Simulation summary

- SiO2 on (001) silicon (model 2), Si atom (bonded to 4 Si at 2.32 to 2.40 Å; 1.2 Å into the Si from the interface) in a stack: HSE06 ΔSCF (remark: atoms' shifts narrowly missed their lab check; one small model of the interface; the frozen core made Si's shifts 12% too large in test molecules) core-level Si 2p binding-energy shift (relative to the mean line inside the Si) -0.09 eV